We ran r2SCAN+rVV10 on CsAuTe (R-3c) and found that its energy of formation is -0.75 eV per atom. When UON (P42/mmc) is calculated with r2SCAN, the energy of formation is -2.60 eV per atom. We ran r2SCAN on GdZr₄C₅ (P4/nmm, no. 129) and found that its energy of formation is -0.77 eV per atom. We ran r2SCAN on Ca₃Zn₂Si₄ (P-62m, no. 189) and found that its energy of formation is -0.52 eV per atom. We ran r2SCAN on PtSnF₆ (R-3, no. 148) and found that its energy of formation is -2.01 eV per atom. When BaCo₂P₂ (I4/mmm, no. 139) is calculated with r2SCAN, the energy of formation is -0.86 eV per atom. We ran PBE on MoBe₂C₂ (P-3m1, no. 164) and found that its energy of formation is -0.07 eV per atom. When KZn₄P₃ (P4/mmm, no. 123) is calculated with r2SCAN, the energy of formation is -0.40 eV per atom. As measured, CuInTe2 (I-42d) has a formation enthalpy of -0.2775 eV/atom. We ran r2SCAN on CuAu-type copper indium telluride and found that its energy of formation is -0.36 eV per atom. In the lab, SnCl2 (Pnma) shows a formation enthalpy of -81.1 kcal/mol (291 K). When stannous chloride (Pmc2₁, no. 26) is calculated with r2SCAN+rVV10, the energy of formation is -1.12 eV per atom. When KSrTiOsO6 (Fddd) is calculated with r2SCAN+U, the energy of formation is -2.51 eV per atom. When Cs₂NbSeBr₅ (I4mm, no. 107) is calculated with r2SCAN+rVV10, the energy of formation is -1.51 eV per atom. We ran PBE on NaPt₂Si₂ (P4/nmm, no. 129) (non-spin-polarized) and found that its energy of formation is -0.61 eV per atom. When sodium hexafluoronickelate(III) (P2₁/m, no. 11) is calculated with r2SCAN+U, the energy of formation is -2.58 eV per atom. We ran r2SCAN on Ca₂CoNiSi₆ (Amm2, no. 38) and found that its energy of formation is -0.43 eV per atom. When CLLB (R-3m, no. 166) is calculated with r2SCAN+rVV10, the energy of formation is -2.10 eV per atom.